Calculations on gaseous FeCl(CO)4⁻ (singlet, anion of: tetracarbonylchloroiron) with ωB97X-D3(BJ) yield a Fe–Cl distance of 2.365 angstrom, a shortest Fe–C bond length (central atom to ligand) of 1.748 angstrom, a longest Fe–C distance from the central atom to a ligand of 1.797 angstrom, a smallest angle subtended at iron by two bonded carbon atoms of 93 degrees, a maximum bond angle θ(C-Fe-C) of 120 degrees and a smallest angle subtended at iron by its carbon and chlorine neighbours of 87 degrees.